Simulation summary

* Cl at a (101̄3)[12̄10] STGB in hcp Ru, occupying Ru lattice sites, 4.5 solutes per nm²: r²SCAN + Landauer transport (remark: this method missed its lab check on pure metals' clean boundaries; may not be converged) specific resistance added to the clean boundary's 0.289 fΩ m², specific resistance 0.607 fΩ m², mean electron reflection probability 51.7 %, Landauer conductance per area 0.8509 ×10¹⁵ S/m²
* monoclinic hafnium(IV) oxide in #14, vacancy-carbon pair (Va_O–C_O), on O bonded to 4 Hf at 2.20 Å on average and O bonded to 3 Hf at 2.08 Å on average, magnetization 1 μB per cell at charge +3 and 0 μB per cell at charge +2, not the lowest-energy form at charge +3: HISS (remark: it has rearranged away from the named sites; one charge is never the lowest (negative U); such values missed their lab check) relaxation energy (charge +3, from the geometry of charge +2) 1.09 eV, Huang Rhys factor (charge +3, from the geometry of charge +2) 37, effective phonon energy (charge +3, along the +3/+2 configuration coordinate) 24 meV, relaxation energy (charge +2, from the geometry of charge +3) 1.10 eV, Huang Rhys factor (charge +2, from the geometry of charge +3) 36, effective phonon energy (charge +2, along the +3/+2 configuration coordinate) 25 meV
* surface step BH₂OC(CF₃)(CHC(CF₃)(O))* → BHOC(CF₃)(CHC(CF₃)(O))* + H* on the Rh(100) surface: rev-vdW-DF2 (remark: not checked against measurements; a lower, chelated state may have been missed) reaction energy (each species adsorbed separately) -0.49 eV
* cleavage of the Si-N bond in Si(NH₂)₃-NH₂ (a Si3N4 model cluster) by aqueous F⁻, explicit solvation by 6 further H2O, 1 mol dm⁻³ etchant, by an associative mechanism: r²SCAN-D4/SMD//B3LYP-D4 (remark: this method missed its lab check) Gibbs energy of the reactant complex relative to the separated reactants (25 °C) 6.6 kJ/mol, Gibbs energy of the first transition state relative to the separated reactants (Si-F forms, 25 °C) 37.8 kJ/mol, Gibbs energy of the first intermediate relative to the separated reactants (adduct, 25 °C) 25.4 kJ/mol, Gibbs energy of the second transition state relative to the separated reactants (H transfer, 25 °C) 18.4 kJ/mol, Gibbs energy of the second intermediate relative to the separated reactants (adduct, 25 °C) 4.1 kJ/mol, Gibbs energy of the third transition state relative to the separated reactants (Si-N breaks, 25 °C) 26.5 kJ/mol
* gaseous W(O)Et4, name: tetraethyloxotungsten: G0W0@ωB97X-D3(BJ)//ωB97X-D3(BJ) (remark: not checked against measurements) binding energy of occupied level 13 (counted from the highest, with levels of like energy grouped) 13.2 eV, binding energy of occupied level 14 (counted from the highest, with levels of like energy grouped) 13.3 eV, binding energy of occupied level 15 (counted from the highest, with levels of like energy grouped) 14.4 eV, binding energy of occupied level 16 (counted from the highest, with levels of like energy grouped) 14.8 eV, binding energy of occupied level 17 (counted from the highest, with levels of like energy grouped) 15.3 eV, binding energy of occupied level 18 (counted from the highest, with levels of like energy grouped) 15.8 eV
* Mg-doped polar orthorhombic Hf₀.₂₅Zr₀.₇₅O₂ (Pca2₁) with Mg on 3.12% of cation sites and charge-compensating vacancies on 1.56% of O sites, zero stress, one Zr₂₄Hf₇MgO₆₃ special quasirandom structure (SQS): r2SCAN meta-GGA mean static permittivity (at fixed strain) 24.8, static permittivity along the long axis a (at fixed strain) 20.9, static permittivity along b (at fixed strain) 26.3, static permittivity along the polar axis c (at fixed strain) 27.0
* 2H-WSe2 in P63/mmc, N on Se's site next to Ta on W's site, 2H polytype, at the measured lattice, charge 0, Cs symmetry, atom: the defect's N, with 2 W and 1 Ta as neighbours: r2SCAN meta-GGA single-atom (Einstein) wavenumber (stiffest axis, with all other atoms held) 606 cm-1, single-atom (Einstein) wavenumber (middle axis, with all other atoms held) 580 cm-1, single-atom (Einstein) wavenumber (softest axis, with all other atoms held) 550 cm-1
* monoclinic ZrO2 in P21/c, Al on Zr's site next to Cl on O's site, charge +1, spin 1/2, on the O site with 3 Zr at a mean 2.09 Å, about C1 symmetry, nucleus: Cl with 1 Al at 2.31 Å, 2 Zr at 2.52 to 2.55 Å and 1 O at 2.63 Å, part of the defect, 2.63 Å from the atom with the most spin: HSE06 hybrid DFT (remark: this charge is never the stable one; the isotropic part lacks core polarization; in a test radical the isotropic part was over 25% off the all-electron value) isotropic ³⁵Cl hyperfine coupling a 11.7 MHz, axial ³⁵Cl hyperfine coupling b (A∥ = a + 2b) 11.2 MHz
* amorphous multicomponent oxide with In, Ga and Zn cations in a mole ratio of 2:1:3, O atom (bonded to 4 Zn; 3.05 Å from the defect) at an O vacancy (charge +2; the missing O was bonded to 1 In, 1 Ga and 2 Zn; nearest metals Zn at 2.2 Å, Ga at 2.3 Å, Zn at 2.4 Å, In at 2.6 Å and Zn at 3.4 Å): r2SCAN meta-GGA (remark: not checked against measurements; a learned potential made the glass; without the cell's charged background, about 0.2 eV higher per unit of positive charge; with the core hole its sign may differ) initial-state O 1s binding-energy shift (relative to its element's mean in the defect-free film) 0.02 eV, initial-state O 1s binding-energy shift (relative to the same atom without the defect) 0.07 eV
* bare β-Si3N4(10-10), surface N atom (bonded to 3 Si; 2.0 Å below the adsorbate-free surface's top heavy atom; N-Si 1.72 to 1.75 Å) beside reacted SiH4 (split into SiH3 (on N) and H (on Si)), coverage 0.76 per nm²: HSE06 ΔSCF on r²SCAN+rVV10 geometries (remark: its lab check passed, but had no case like this; other products may be lower) core-level N 1s binding energy (from the vacuum level of the adsorbate-free surface, calibrated to one measured line) 402.81 eV, core-level N 1s binding-energy shift (relative to the substrate's own line) -0.78 eV
* aqueous reaction SiF₃-CH₃ + H2O (Si–C cleavage, low-k organosilicate cluster model), associative mechanism, in pure water, 6 extra water molecules treated explicitly: PBE0-D3(BJ)/SMD//B3LYP-D4 (remark: this method missed its lab check; in ωB97M-V/SMD it lies below a neighboring minimum, so is no barrier from that side) Gibbs energy of the second transition state relative to the separated reactants (2 H transfers, 25 °C) 27.0 kJ/mol
* zinc-blende InP in F-43m, vacancy of P next to interstitial H, charge +1, spin 1/2, about Cs symmetry, nucleus: P with 4 In at 2.55 to 2.56 Å, 6.46 Å from the atom with the most spin, mean of 2 alike: r²SCAN on HSE06 geometries (remark: this charge is never the stable one; the isotropic part lacks core polarization) isotropic ³¹P hyperfine coupling a 45.4 MHz, axial ³¹P hyperfine coupling b (A∥ = a + 2b) 5.19 MHz
* amorphous Ga2O3, O atom (bonded to 3 Ga; 2.78 Å from the defect) at an O vacancy (charge +2; the missing O was bonded to 3 Ga; nearest metals Ga at 1.6 Å, Ga at 2.5 Å, Ga at 2.7 Å, Ga at 3.2 Å and Ga at 3.3 Å): HSE06 on r²SCAN geometries (remark: such values missed their lab check; a learned potential made the glass) quadrupole coupling C_Q of ¹⁷O 5.84 MHz
* a bilayer of ZrSSe (S-Zr-Se from the bottom) on PtSe2 in AbC AcB stacking, sites lettered from the bottom, anions in capitals, strained to a common lattice: HSE06 on r²SCAN+rVV10 geometries (remark: not checked against measurements) valence band maximum relative to the vacuum above (at Γ) -6.084 eV, share of the valence band maximum on layer 1 from the bottom 99 %, share of the valence band maximum on layer 2 from the bottom 1 %, conduction band minimum relative to the vacuum above (at M) -5.065 eV, share of the conduction band minimum on layer 1 from the bottom 1 %, share of the conduction band minimum on layer 2 from the bottom 99 %
* clean aluminum (111) surface, ordered monolayer of C6H6O (R-OH → RO* + ½ H2, R = phenyl), Γ = 4.15 molecules nm⁻², 2/cell: rev-vdW-DF2 (remark: this kind of calculation missed its lab check) monolayer thickness (from the uncoated surface's top atom to the molecules', not counting H) 5.8 Å
* interstitial hydrogen close to the interface of o-HfO₂(100) with amorphous SiO₂, depth 3.5 Å in o-HfO₂ (from interface 1), 1 O neighbours at q = +1, 3 Hf neighbours at q = -1: HSE06 hybrid DFT (remark: one site in one model; this method missed its lab check) transition level above valence band of orthorhombic HfO2 (+1/-1) 3.97 eV, transition level below conduction band of orthorhombic HfO2 (+1/-1) 2.06 eV, transition level above valence band of amorphous SiO2 (+1/-1) 4.55 eV, transition level below conduction band of amorphous SiO2 (+1/-1) 2.92 eV
* a 4-atom Nb cluster on monolayer WS2, lowest flat-lying form: r²SCAN+rVV10 shortest Nb-Nb distance within the cluster 2.27 Å, shortest distance to a surface S atom 2.40 Å, net Bader charge on the cluster 1.61 e, net Hirshfeld spin moment on the cluster 1.2 μB, adhesion energy against the free cluster frozen in this shape (positive if bound) 4.10 eV
* initially bare Si(100), with buckled dimers (p(2×2)), after adsorbing 6.8 I per nm², 1.18 nm² cell: RPBE//r²SCAN+rVV10 (remark: r2SCAN+rVV10 missed its lab check on level shifts) shift of the vacuum level from the unmodified surface (against the potential deep in the slab) 0.07 eV
* gas-phase ion-pair formation e⁻ + AsMe2(NEtMe) → AsMe(NEtMe)⁺ + CH3⁻ + e⁻: PBE0-D3(BJ)//ωB97X-D3(BJ) (remark: not checked against measurements) thermochemical threshold energy at 0 K 8.91 eV
* gaseous tBuCHO, name: 2,2-dimethylpropanal: binary-encounter-Bethe (BEB) theory on G0W0 levels//ωB97X-D3(BJ) (remark: this method missed its lab check) peak total electron-impact ionization cross section 14.9 Å²
* InGaZnO₄:As (R3m, 11.1% substitution on the In site, [As] = 1.4×10²¹ cm⁻³), crystalline, Ga and Zn in distinct layers, ordered neutral dopants, lattice constants fixed at pristine r2SCAN values, dopant site symmetry m, SOC neglected: LAK on r²SCAN geometries (remark: not checked against measurements; another form is close in energy, and other methods may prefer it; one dopant per cell can't show mixed charge states) number of free carriers per dopant in the host's bands 0.00
* gaseous IrH(Me-amd)(SiHCl2)(CO), Me-amd: N,N'-dimethylacetamidinate: ωB97X-D3(BJ) dipole moment 4.34 D
* ZnF₂(110) with a single extra ZnF₂ formula unit, ligand transfer F* + BCl3 → Cl* + BFCl2, which hands Cl to the added Zn atom (originally bonded to 5 F), in-plane supercell area: 1.65 nm2: RPBE//r²SCAN+rVV10 (remark: r2SCAN+rVV10 missed its lab check on barriers) activation barrier (from the adsorbed state) -0.14 eV, transition-state energy (relative to the separated reactants) -0.55 eV, reverse barrier (from the adsorbed products) 0.32 eV
* breaking of the silicon-silicon bond in SiH₂(SiH₃)-SiH₃ (a molecular model of silicon) by HF under aqueous conditions, explicit solvation by 2 further H2O, 1 mol dm⁻³ etchant, by an associative mechanism: ωB97M-V/SMD//B3LYP-D4 (remark: this method missed its lab check) Gibbs energy of the reactant complex relative to the separated reactants (25 °C) 28.3 kJ/mol, Gibbs energy of the first transition state relative to the separated reactants (Si-F forms and 2 H transfers, 25 °C) 114.5 kJ/mol, Gibbs energy of the intermediate relative to the separated reactants (adduct, 25 °C) 111.0 kJ/mol, Gibbs energy of the second transition state relative to the separated reactants (Si-Si breaks and H transfer, 25 °C) 120.2 kJ/mol, Gibbs energy of the product complex relative to the separated reactants (25 °C) -55.8 kJ/mol